Task: estimate the r2SCAN result for MoSeS (P$\bar{6}$m2, no. 187).
Answer: density ρ 5.62 g cm⁻³, ΔE vs. competing phases 15 meV per atom and E$_{coh}$ 4.55 eV atom⁻¹